DFT results

a-Ge–Te–S (21 at.% Ge, 40 at.% Te and 39 at.% S); r2SCAN+rVV10 (remark: a learned potential made the glass); density 4.164 g/cm3; E-modulus 17.7 GPa; mean number of nearest neighbours 2.47; mean bond length ⟨d⟩ 2.435 angstrom; formation energy relative to the pure elements -0.117 eV/atom